{"compound": "Pd", "space_group": "Fm-3m", "system": "interstitial Cl, under 1 bar each of HCl and H2, if no compound forms", "method": "RPBE on rescaled r2SCAN geometries", "remark": "not checked against measurements; run without spin, though r2SCAN would give the crystal moments", "common logarithm of the equilibrium Cl-to-host atom ratio in solid solution at 100 °C": -63.3, "common logarithm of the equilibrium Cl-to-host atom ratio in solid solution at 400 °C": -37.4, "common logarithm of the equilibrium Cl-to-host atom ratio in solid solution at 800 °C": -25.4}